First-principles data

HSE gives the Mg2CdHgSe4 (11-20) surface in P3m1 (8.6 Å thick layer) an electron affinity of 3.91 eV.
GGA-PBEsol gives a Te substitutional on Se (site 1 of 3) in a sheet of gallium selenide (1 out of 18) an electron affinity of 3.65 eV.